DD-RSH-CAM gives B_C in Si2CN4 (Aea2) a distance between B and its nearest neighbor N in the +1 charge state of 1.30 Å, a boron displacement from the lattice site in the +1 charge state of 0.00 Å, a distance between B and its nearest neighbor N in the 0 charge state of 1.29 Å, a boron displacement from the lattice site in the 0 charge state of 0.10 Å, a distance between B and its nearest neighbor N in the -1 charge state of 1.29 Å and a boron displacement from the lattice site in the -1 charge state of 0.09 Å.

DFT (r2SCAN) gives an O atom (bonded to 3 In and 1 Zn; 3.42 Å from the defect) at an O vacancy (charge 0; the missing O was bonded to 1 In, 1 Ga and 1 Zn; nearest metals Zn at 2.2 Å, In at 2.2 Å, Ga at 2.6 Å, Zn at 3.2 Å and Zn at 3.3 Å) in amorphous InGaZnO4 of low density (5.53 g/cm³) (remark: such values missed their lab check; a learned potential made the glass; it may ionize in a larger cell) a C_Q(¹⁷O) of -1.80 MHz and a quadrupole asymmetry parameter η of 0.32.

B2GP-PLYP-D3(BJ)//ωB97X-D3(BJ) gives electron-impact ion-pair formation from gas-phase LaCl2Br giving LaClBr⁺ and Cl⁻ (remark: not checked against measurements) a thermochemical threshold at 0 K of 7.67 eV.

transition-state theory on rev-vdW-DF2//r2SCAN+rVV10 gives tetrakis(dimethylamido)hafnium adsorbed on a full inhibitor layer of C6H6 (bound by C6H6 → C6H6*; 2.5 per nm²) on bare Ru(0001) (1.57 nm² cell) (remark: not checked against measurements; with estimated vibrations) a base-10 logarithm of the rate constant for desorption of the intact molecule in s⁻¹ at 150 °C of 12.1.

HSE06 on r2SCAN geometries gives an O atom (bonded to 2 In and 1 Ga; 3.80 Å from the defect) at an O vacancy holding two H (charge +2; as one H on metal and a hydroxyl; the missing O was bonded to 1 In and 2 Ga; nearest metals Ga at 1.8 Å, Ga at 1.9 Å, In at 2.4 Å, Ga at 3.4 Å and In at 3.8 Å) in amorphous In-Ga-O with In:Ga = 1:1 (remark: such values missed their lab check; a learned potential made the glass) a C_Q(¹⁷O) of 4.88 MHz.

r2SCAN+rVV10 predicts that SiPh(OMe)3 adsorbed on Si(100)-(2×1), with one H on each dimer atom (intact molecule, surface coverage 0.42 nm^-2) (remark: not checked against measurements) has an adsorption energy, defined as E(adsorbate/surface) − E(surface) − E(free adsorbate) of -0.51 eV.

r2SCAN on r2SCAN+rVV10 geometries gives a free-standing rutile (P42/mnm) TiO2(100) slab with 6 cation layers (biaxial strain ε = -2%, bare surfaces) (remark: not checked against measurements) an E_surf (mean of both faces, relative to the equally strained crystal) of 1.0 J/m2 and an absolute electrostatic potential energy difference between the vacuum regions on either side of the slab of 0.01 eV.

rev-vdW-DF2//r2SCAN+rVV10 predicts that the reaction Zn(dmae)2* → Zn vacancy + Zn(dmae)2(g) (dmae = 2-dimethylaminoethoxide) at a top Zn atom (originally bonded to 4 F and 1 O) on fluorinated wurtzite ZnO(10-10) with 11.9 F/nm² (in-plane supercell area: 1.34 nm2) (remark: not checked against measurements; the surface is metastable, as it has a lower form) has a desorption energy (E_des) of the etch product of 3.15 eV.

PBE0-D3(BJ)//ωB97X-D3(BJ) predicts that the gas-phase addition RuO4 + SiH4 → RuO2(SiH3O)(OH) (remark: not checked against measurements) has a ΔH_rxn at 298 K of -305.1 kJ mol⁻¹.

ωB97M-V//ωB97X-D3(BJ) gives the gas-phase dissociation Rh(acac)(chd)⁺ → Rh(chd)⁺ + acac (acac: acetylacetonato, chd: 1,3-cyclohexadiene) (remark: not checked against measurements) a ΔE_diss(0 K) of 3.26 eV.

DFT (r2SCAN) predicts that GaAs (F-43m) ([100] compression with full transverse and shear relaxation) has a compressive Cauchy stress at a compressive strain of 0.8% of 0.68 GPa, a compressive Cauchy stress at a compressive strain of 2% of 1.67 GPa, a compressive Cauchy stress at a compressive strain of 4% of 3.24 GPa, a compressive Cauchy stress at a compressive strain of 6% of 4.65 GPa, a compressive Cauchy stress at a compressive strain of 8% of 5.91 GPa and a compressive Cauchy stress at a compressive strain of 10% of 7.01 GPa.

r2SCAN + Landauer transport predicts that the fcc Ir(111) / L12 Al3Sc(111) junction (bottom-to-top order, 13:3 surface-cell match, maximum strain 1.1%, 16° twist between close-packed rows of successive crystals) (remark: this method missed its lab check on sharp joins of pure metals; an idealized interface) has a specific resistance of 1.53 fΩ m², a mean probability of electron backscattering into the lower Ir for incidence from that side of 80.1 %, a mean R for electrons entering the interface from the upper Al3Sc of 32.5 % and a Landauer conductance per unit area of 0.3679 ×10¹⁵ S/m².